DFT results

With r2SCAN+rVV10, we obtain for H₂₂N₈O₁₈P₆ (P1̄) a m_e* of 0.73 m₀.

Calculations on BaGa(BO3)F2 (P63/m) with DFT (r2SCAN) yield a m_e* of 0.51 m₀.

Calculations on AsSb₃Sn₂Zn₂ (C2) with r2SCAN+rVV10 yield a m_e* of 0.03 m₀.

Calculations on C₆H₆CrN₄S₂ (P2₁2₁2₁) with r2SCAN+rVV10 yield a m_e* of 1.90 m₀.

Calculations on CsPtRbS₂ (Imm2) with r2SCAN+rVV10 yield a m_e* of 1.10 m₀.

With r2SCAN+U, we obtain for NaFe2Mo3O12 (P-1) a m_e* of 9.80 m₀.

With DFT (r2SCAN), we obtain for NbO₅P (Pna2₁) a m_e* of 1.10 m₀.

Calculations on ZnSb2O6 (P42/mnm) with DFT (r2SCAN) yield a m_e* of 0.26 m₀.

With r2SCAN+rVV10, we obtain for beta-MgC₂O₄·2H₂O (Fddd) a m_e* of 5.10 m₀.

Calculations on C₁₄H₁₁Br₂Cu₂N₅ (P1̄) with r2SCAN+rVV10 yield a m_e* of 5.50 m₀.

With DFT (r2SCAN), we obtain for CsEuO₂ (P6₃/mmc) a m_e* of 4.40 m₀.

Calculations on CuO₆SbSn (P4₂nm) with DFT (r2SCAN) yield a m_e* of 5.90 m₀.